Computed values

Formula & Space group & System & Theory & Remark & Result \\
\hline
a-GaZnO (Ga:Zn = 2:1) & - & Ga atom (bonded to 4 O; to 5 O without the defect; 3.42 Å from the defect) at an O vacancy (charge +2; the missing O was bonded to 2 Ga and 1 Zn; nearest metals Ga at 2.3 Å, Ga at 2.5 Å, Ga at 2.6 Å, Zn at 3.1 Å and Ga at 3.4 Å) & HSE06 on r2SCAN geometries & such values missed their lab check; a learned potential made the glass & ⁷¹Ga quadrupole coupling constant (C_Q) 14.2 MHz \\
reaction Rh(EtCp)(cod)* + O* → Rh(cyclo[C(CHCH3)CHCHCHCH])(cod)* + OH* on Rh(211) & - & cod: 1,5-cyclooctadiene & rev-vdW-DF2 & this method missed its lab check; an adsorbate's ring lies on the surface, and has nearly left its metal; the barrier may be far too high, as the path may not begin at the reactant's lowest pose & E_a relative to separately adsorbed reactants 1.41 eV \\
amorphous In-Ga-Zn oxide (In:Ga:Zn = 1:4:1) & - & O atom (bonded to 3 Ga at 1.86 to 1.88 Å), defect-free, quenched sample 5 & HSE06 on r2SCAN geometries & such values missed their lab check; a learned potential made the glass & nuclear quadrupole coupling constant C_Q of ¹⁷O 6.00 MHz \\
HfZrO4 & No. 7 & defect pair of Sc replacing Hf and Al replacing Zr (ScHf–AlZr), polar orthorhombic phase, Hf and Zr in alternate (001) planes, charge -1, spin 1/2, about C1 symmetry, nucleus: Zr with 7 O at 2.01 to 2.41 Å, 2.41 Å from the atom with the most spin & PBEsol on HSE06 geometries & this charge is never the stable one; the isotropic part is numerically unsure by about 3 MHz; the isotropic part lacks core polarization & ⁹¹Zr Fermi contact term A_iso 6.60 MHz \\
a shorted capacitor of wurtzite Al0.67Sc0.33N (0001) on Mo(110) and under Al(111) & - & 8 cation planes thick, ordered alloy with zigzag chains of the rarer cation, bcc Mo and fcc Al strained to fit the film, abrupt single-domain model, polarized away from the top interface & r2SCAN+rVV10 & not checked against measurements; an electrode reconstructed & zero-field surface-normal polarization of the local structure at mid-thickness (layered hexagonal P6₃/mmc phase taken as P = 0) 109.8 μC/cm²; electric displacement field at the center of the film 111.1 μC/cm²; mid-film strain along the film normal, referenced to bulk with identical in-plane lattice constants 0.3 % \\
MoSi2 & No. 139 & interstitial Mn diffusion & RPBE on r2SCAN geometries & not checked against measurements; may not be converged with the cell's size; a lower path may be missing & dissolution energy of Mn at the rate-limiting saddle point (reference: bulk manganese) 6.28 eV \\
1T-HfS2 monolayer, free-standing, with adjacent upper-face and lower-face S vacancies at minimum separation and one Zn atom & - & - & rev-vdW-DF2 on r2SCAN+rVV10 geometries & not checked against measurements & permeation barrier across the sheet, referenced to the lowest-energy site 1.01 eV \\
Ga2O3 with an amorphous structure & - & 14 non-hydroxyl O atoms (those within 4 Å of the defect) at interstitial H (charge +1; as a hydroxyl; nearest metals Ga at 2.3 Å, Ga at 2.4 Å, Ga at 2.7 Å, Ga at 2.7 Å and Ga at 3.0 Å) & r2SCAN & not checked against measurements; a learned potential made the glass; without the cell's charged background, about 0.2 eV higher per unit of positive charge & average defect-induced change in the initial-state O 1s binding energy of the same atoms 0.20 eV \\
CHCCHCHCHO on Pt(111) & - & - & rev-vdW-DF2 & - & vibrational zero-point energy change accompanying adsorption 0.04 eV; net charge of the adsorbed species by Bader analysis -0.30 e; work-function difference between the surface with and without the adsorbate, one adsorbate per 1.29 nm² -0.79 eV; harmonic ν_max of the adsorbate 3026 1/cm \\
O interstitial near the m-HfO2(001)/a-SiO2 interface & - & 5.1 Å into the monoclinic HfO2 from interface 2, bonded to 3 Hf + 1 O at charge +2, bonded to 3 Hf at charge -2 & HSE06 & one site in one model; the defect moves or rebonds away from this site; this method missed its lab check & A_iso(17O) of the atom with the highest spin population, q = -1 -63.3 MHz \\
MoC & No. 187 & vacancy-assisted Pt migration, on C's site, paired with a vacancy of C, rich limits set by the pure elements or spontaneous vacancies, ignoring other compounds & optB86b-vdW on r2SCAN geometries & the same calculation in r2SCAN missed its lab check; an upper bound; diffusion in real samples may be far faster & Q with thermal equilibrium vacancies (Mo-rich limit) 3.78 eV; Q with thermal equilibrium vacancies (C-rich limit) 4.23 eV \\
In2O3 with an amorphous structure & - & O atom (bonded to 4 In at 2.10 to 2.35 Å), defect-free, quenched sample 7 & r2SCAN & such values missed their lab check; a learned potential made the glass & nuclear quadrupole coupling constant C_Q of ¹⁷O 2.14 MHz; EFG asymmetry parameter η 0.74 \\